LDA predicts that Ta2N in P-31m has a volume of 12.8 Å³/atom.

r2SCAN gives Ag1 In1 Mn1 Te3 in #8 (parallel spin alignment) a volume of 33.3 Å³/atom.

rev-vdW-DF2 predicts that WMo2O8 in P-3m1 (+3% biaxial strain in the (001) plane) has a volume of 15.3 Å³/atom.

r2SCAN predicts that N2 Zn3 in #167 has a volume of 11.3 Å³/atom.